Simulation summary

crystal	system	method	remark	quadrupole coupling C_Q of ¹⁷O [MHz]
amorphous InGaZnO4 of low density (4.75 g/cm³)	O atom (bonded to 1 In and 2 Zn; 2.72 Å from the defect) at an O vacancy holding one H (charge +1; as H on metal; the missing O was bonded to 2 Ga and 1 Zn; nearest metals Zn at 2.0 Å, Ga at 2.5 Å, Ga at 3.3 Å, In at 3.6 Å and In at 3.7 Å)	HSE06 on r2SCAN geometries	such values missed their lab check; a learned potential made the glass; includes a lasting rearrangement of the glass	5.69